Computed values

| Formula | Space group | System | Theory | Remark | Result |
|---|---|---|---|---|---|
| orthorhombic Sr₃NbTi₂O₉ | Cmmm | neutral O monovacancy (site 2 of 4), simulation box of 30 atoms | mBEEF | - | density of states within about 0.4 eV of the Fermi level 0.278 states/eV per atom |
| tetragonal ScSi₂NbO₈ | I-4 | neutral interstitial F atom, simulation box of 48 atoms | AM05 | - | net spin moment of the cell 1 μB; largest spin moment on one atom 0.472 μB |
| Ta2V2GeSi | P4mm | Sb substituting for Ge, 1 in 4 | LAK | - | density of states within about 0.4 eV of the Fermi level 0.548 states/eV per atom |
| (10-10) hexagonal V₂ZnN surface | P6₃/mmc | 9.9-Å-thick slab | HISS | - | work function 4.12 eV |
| (11-20) trigonal InGa₃N₂As₂ surface | P3m1 | 9.1-Å-thick slab | HSE06 | - | calculated band gap 0.55 eV |
| trigonal YScCu₂O₄ | P-3m1 | substitutional Cl on the O site (site 2 of 2), 1 out of 16 | PBEsol | - | net spin moment of the cell 1 μB; largest spin moment on one atom 0.139 μB |
| (100) tetragonal BaSr₂CaSb₂O surface | I4mm | 4.9-Å-thick slab | HSE06 | - | calculated smallest direct gap 1.211 eV |
| K2TeSe3 | P21/c | (001) surface, 12.5 Å film | r²SCAN | - | surface energy 0.13 J/m2 |
| β′-Mg₉Si₅ | - | substitutional In on the Si site (site 3 of 3), 1 out of 10 | HSE06 | - | density of states within about 0.4 eV of the Fermi level 0.125 states/eV per atom |
| (110) tetragonal RhPt₄ surface | I4/m | 4.4-Å-thick slab | LDA | - | work function 5.76 eV |
| KTi2F7 | Cmmm | neutral F vacancy (site 1 of 3), 30-atom cell, from the pure elements | HSE06 | doubtful: it includes the strain energy of another functional's geometry | formation energy 5.38 eV |
| MgZrAg | P4/nmm | (110) surface, 11.6 Å film | HSE12 | - | work function 3.96 eV |
| TaMo2CrN2 | P4mm | C substituting for N (next to 4 Cr, 1 Mo and 1 Ta), 1 in 8 | PBEsol | - | substitution energy 1.49 eV |
| TaNb3Zn12 | P-6m2 | - | HSE06 | - | formation energy 0.04 eV/atom |
| (100) orthorhombic BaAg₅Zn₂ surface | Immm | 10.4-Å-thick slab | HSE06 | doubtful: it includes the strain energy of another functional's geometry | surface energy 0.57 J/m2 |
| MoSi3C4 | Cm | (010) surface, 4.6 Å film | HISS | - | ionization energy 5.07 eV |